{"compound": "YBiV2O8", "space_group": "I-4m2", "method": "MS1", "mixing energy relative to BiVO4 and YVO4 in the I41/amd structure [meV/atom]": 4.14}